crystal  case  theory  surface energy γ [J m⁻²]
(001) C49-titanium disilicide surface  slab thickness = 7.2 Å  GGA-PBE  1.62